Calculated properties

Task: estimate the ωB97M-V/SMD//B3LYP-D4 result for the aqueous cleavage of the Ge-Te bond of GeH2(OH)-TeGeH3 (a cluster model of GeTe) by H3PO4 (3 further explicit waters, etchant at 1 mol/L, direct path with no adduct) (remark: this method missed its lab check).
Answer: electronic energy of the reactant complex relative to the separated reactants -47.4 kJ/mol and electronic energy of the product complex relative to the separated reactants -12.2 kJ/mol

Task: estimate the ωB97M-V/SMD//B3LYP-D4 result for neutral Y–O bond hydrolysis in YCl2(H2O)–OY(OH)2(H2O) (Y2O3 cluster model) in water (hydrolysis in pure water, 3 additional explicit water molecules) (remark: this method missed its lab check; includes the metal's uptake of water; the metal may hold too few waters; forms with a further bridge, which can be much lower, were left out).
Answer: electronic energy of the reactant complex relative to the separated reactants -154.4 kJ/mol, electronic energy of the transition state relative to the separated reactants (Y-O breaks) -108.9 kJ/mol and electronic energy of the product complex relative to the separated reactants -126.5 kJ/mol

Task: estimate the ωB97M-V/SMD//B3LYP-D4 result for HCl attack on a Ge(OGeH3)(OH)2-OGeH3 cluster representing GeO2 with Ge–O bond rupture in aqueous medium (microsolvated by 3 additional H2O, c(preassociated etchant) = 1 mol/L, associative path) (remark: this method missed its lab check).
Answer: electronic energy of the reactant complex relative to the separated reactants -54.8 kJ/mol, electronic energy of the first transition state relative to the separated reactants (Ge-Cl forms and H transfer) -42.6 kJ/mol, electronic energy of the intermediate relative to the separated reactants (adduct) -53.4 kJ/mol, electronic energy of the second transition state relative to the separated reactants (Ge-O breaks) -41.9 kJ/mol and electronic energy of the product complex relative to the separated reactants -48.3 kJ/mol

Q: What does ωB97M-V/SMD//B3LYP-D4 give for the aqueous etch step in which acetic acid breaks the Sn-O bond of the SnO2 model cluster Sn(OH)3-OSn(OH)3 (pathway with the entering group first bound to the metal, at 1 M etchant with 3 more explicit waters) (remark: this method missed its lab check; includes the metal's uptake of water; the metal may hold too few waters; forms with a further bridge, which can be much lower, were left out)?
A: The electronic energy of the reactant complex relative to the separated reactants is -129.8 kJ/mol, the electronic energy of the first transition state relative to the separated reactants (Sn-O forms) is -111.8 kJ/mol, the electronic energy of the intermediate relative to the separated reactants (with the bond whole and a new group other than water on the metal) is -173.2 kJ/mol, the electronic energy of the second transition state relative to the separated reactants (Sn-O forms and Sn-O breaks) is -124.0 kJ/mol and the electronic energy of the product complex relative to the separated reactants is -150.6 kJ/mol.

Q: What does ωB97M-V/SMD//B3LYP-D4 give for Al–O bond scission in aqueous Al(OH)2(H2O)-OAl(OH)2(H2O), a molecular model of Al2O3, by H2O with the aid of NH3 (with 3 extra water molecules treated explicitly, 1 mol L⁻¹ etchant, via hydrolysis) (remark: this method missed its lab check; includes the metal's uptake of water; the metal may hold too few waters; forms with a further bridge, which can be much lower, were left out)?
A: The electronic energy of the reactant complex relative to the separated reactants is -121.1 kJ/mol, the electronic energy of the transition state relative to the separated reactants (Al-O breaks) is -85.3 kJ/mol and the electronic energy of the product complex relative to the separated reactants is -99.6 kJ/mol.

Task: estimate the ωB97M-V/SMD//B3LYP-D4 result for aqueous-phase silicon–nitrogen bond hydrolysis assisted by H3PO4 in silicon nitride modeled as the Si(NH2)3-NHSiH3 cluster (associative pathway, 3 additional explicit waters, etchant concentration 1 mol/L) (remark: this method missed its lab check).
Answer: electronic energy of the reactant complex relative to the separated reactants -75.9 kJ/mol, electronic energy of the first transition state relative to the separated reactants (Si-O forms) -61.2 kJ/mol, electronic energy of the first intermediate relative to the separated reactants (adduct) -86.7 kJ/mol, electronic energy of the second transition state relative to the separated reactants (H transfer) -65.4 kJ/mol, electronic energy of the second intermediate relative to the separated reactants (adduct) -80.4 kJ/mol and electronic energy of the third transition state relative to the separated reactants (3 H transfers) -78.5 kJ/mol

Task: estimate the ωB97M-V/SMD//B3LYP-D4 result for Ge–O scission in GeO2 by NH2OH(aq) (attacking atom: O, cluster model: Ge(OH)3-OGe(OH)3) (associative pathway, 3 additional explicit waters, etchant concentration 1 mol/L) (remark: this method missed its lab check).
Answer: electronic energy of the reactant complex relative to the separated reactants -66.8 kJ/mol, electronic energy of the first transition state relative to the separated reactants (Ge-O forms) -41.2 kJ/mol, electronic energy of the first intermediate relative to the separated reactants (adduct) -74.4 kJ/mol, electronic energy of the second transition state relative to the separated reactants (H transfer) -17.5 kJ/mol, electronic energy of the second intermediate relative to the separated reactants (adduct) -25.8 kJ/mol and electronic energy of the third transition state relative to the separated reactants (Ge-O breaks) -24.6 kJ/mol

Task: estimate the ωB97M-V/SMD//B3LYP-D4 result for the wet-etch step in which aqueous F⁻ breaks the Si-O bond of SiH(OH)2-OSiH3 (a cluster representing HSQ) (associative pathway, 3 additional explicit waters, etchant concentration 1 mol/L) (remark: this method missed its lab check).
Answer: electronic energy of the reactant complex relative to the separated reactants -59.7 kJ/mol, electronic energy of the first transition state relative to the separated reactants (Si-F forms) -41.4 kJ/mol, electronic energy of the intermediate relative to the separated reactants (adduct) -56.7 kJ/mol, electronic energy of the second transition state relative to the separated reactants (Si-O breaks) -24.1 kJ/mol and electronic energy of the product complex relative to the separated reactants -39.5 kJ/mol

Q: What does ωB97M-V/SMD//B3LYP-D4 give for the aqueous cleavage of the Ge-O bond of Ge(OH)3-OH by HF2⁻ (3 further explicit waters, etchant at 1 mol/L, associative path) (remark: this method missed its lab check)?
A: The electronic energy of the reactant complex relative to the separated reactants is -54.2 kJ/mol, the electronic energy of the first transition state relative to the separated reactants (Ge-F forms) is -39.1 kJ/mol, the electronic energy of the first intermediate relative to the separated reactants (adduct) is -58.9 kJ/mol, the electronic energy of the second transition state relative to the separated reactants (2 H transfers) is -42.2 kJ/mol, the electronic energy of the second intermediate relative to the separated reactants (adduct) is -64.3 kJ/mol and the electronic energy of the third transition state relative to the separated reactants (Ge-O breaks) is -50.4 kJ/mol.

Q: What does ωB97M-V/SMD//B3LYP-D4 give for the aqueous cleavage of the Si-O bond of Si(OSiH3)2F-OSiH3 (a cluster model of SiO2) by F⁻ with NH4⁺ (3 further explicit waters, etchant at 1 mol/L, its parts already together, associative path) (remark: this method missed its lab check)?
A: The electronic energy of the reactant complex relative to the separated reactants is -48.9 kJ/mol, the electronic energy of the first transition state relative to the separated reactants (Si-F forms) is -45.9 kJ/mol, the electronic energy of the first intermediate relative to the separated reactants (adduct) is -73.1 kJ/mol, the electronic energy of the second transition state relative to the separated reactants (Si-O forms) is -42.1 kJ/mol, the electronic energy of the second intermediate relative to the separated reactants (adduct) is -57.9 kJ/mol and the electronic energy of the third transition state relative to the separated reactants (3 H transfers) is -8.2 kJ/mol.

Task: estimate the ωB97M-V/SMD//B3LYP-D4 result for the aqueous cleavage of the Ge-O bond of Ge(OH)3-OSiH3 (a cluster model of SiGe's oxide) by NH3 (3 further explicit waters, etchant at 1 mol/L, associative path) (remark: this method missed its lab check).
Answer: electronic energy of the reactant complex relative to the separated reactants -48.3 kJ/mol, electronic energy of the first transition state relative to the separated reactants (Ge-N forms) -35.6 kJ/mol, electronic energy of the first intermediate relative to the separated reactants (adduct) -71.6 kJ/mol, electronic energy of the second transition state relative to the separated reactants (Ge-O forms) -45.6 kJ/mol, electronic energy of the second intermediate relative to the separated reactants (adduct) -53.6 kJ/mol and electronic energy of the third transition state relative to the separated reactants (2 H transfers) -14.6 kJ/mol

Q: What does ωB97M-V/SMD//B3LYP-D4 give for Si–N bond cleavage by aqueous HF2⁻ in the silicon nitride cluster model Si(NH2)2F-NHSiH3 (no further explicit waters, etchant at 1 mol/L, associative path) (remark: this method missed its lab check; with so few waters the separated reactants lie too high, so the etchant seems too reactive)?
A: The electronic energy of the reactant complex relative to the separated reactants is -22.9 kJ/mol, the electronic energy of the first transition state relative to the separated reactants (Si-F forms) is -14.2 kJ/mol, the electronic energy of the first intermediate relative to the separated reactants (adduct) is -44.9 kJ/mol, the electronic energy of the second transition state relative to the separated reactants (H transfer) is -12.5 kJ/mol, the electronic energy of the second intermediate relative to the separated reactants (adduct) is -39.1 kJ/mol and the electronic energy of the third transition state relative to the separated reactants (Si-N breaks) is -20.6 kJ/mol.

Task: estimate the ωB97M-V/SMD//B3LYP-D4 result for the aqueous cleavage of the Si-O bond of Si(CH2SiH3)(OH)2-OSiH3 (a cluster model of a low-k film or a silane's monolayer) by HF with H3O⁺ (3 further explicit waters, etchant at 1 mol/L, its parts already together, associative path) (remark: this method missed its lab check).
Answer: electronic energy of the reactant complex relative to the separated reactants -43.5 kJ/mol, electronic energy of the first transition state relative to the separated reactants (Si-F forms and 3 H transfers) 1.3 kJ/mol, electronic energy of the first intermediate relative to the separated reactants (adduct) -43.7 kJ/mol, electronic energy of the second transition state relative to the separated reactants (H transfer) -41.2 kJ/mol, electronic energy of the second intermediate relative to the separated reactants (adduct) -56.6 kJ/mol and electronic energy of the third transition state relative to the separated reactants (H transfer) -19.3 kJ/mol

Task: estimate the ωB97M-V/SMD//B3LYP-D4 result for the aqueous-phase scission of the Si-O linkage by F⁻ in the Si(CH3)2(OH)-OSiH3 cluster representing a low-κ organosilicate dielectric (associative pathway, 3 additional explicit waters, etchant concentration 1 mol/L) (remark: this method missed its lab check).
Answer: electronic energy of the reactant complex relative to the separated reactants -46.1 kJ/mol, electronic energy of the first transition state relative to the separated reactants (Si-F forms) -3.9 kJ/mol, electronic energy of the intermediate relative to the separated reactants (adduct) -16.8 kJ/mol, electronic energy of the second transition state relative to the separated reactants (Si-O breaks) -0.2 kJ/mol and electronic energy of the product complex relative to the separated reactants -24.5 kJ/mol

Q: What does ωB97M-V/SMD//B3LYP-D4 give for acid hydrolysis of the Si–N bond in the SiCN cluster model Si(CH3)3-NHSiH3 by aqueous H3O⁺ (associative pathway, 3 additional explicit waters, etchant concentration 1 mol/L) (remark: this method missed its lab check)?
A: The electronic energy of the reactant complex relative to the separated reactants is -55.4 kJ/mol, the electronic energy of the first transition state relative to the separated reactants (Si-O forms) is -37.4 kJ/mol, the electronic energy of the intermediate relative to the separated reactants (adduct) is -45.5 kJ/mol, the electronic energy of the second transition state relative to the separated reactants (Si-N breaks) is -39.8 kJ/mol and the electronic energy of the product complex relative to the separated reactants is -99.6 kJ/mol.

Q: What does ωB97M-V/SMD//B3LYP-D4 give for Si(CH3)3–OSiH3 + HF2⁻(aq) (Si–O cleavage, low-k SiCOH cluster model) (associative pathway, 3 additional explicit waters, etchant concentration 1 mol/L) (remark: this method missed its lab check)?
A: The electronic energy of the reactant complex relative to the separated reactants is -30.2 kJ/mol, the electronic energy of the first transition state relative to the separated reactants (Si-F forms) is 25.9 kJ/mol, the electronic energy of the intermediate relative to the separated reactants (adduct) is 17.1 kJ/mol, the electronic energy of the second transition state relative to the separated reactants (Si-O breaks and H transfer) is 26.3 kJ/mol and the electronic energy of the product complex relative to the separated reactants is -31.6 kJ/mol.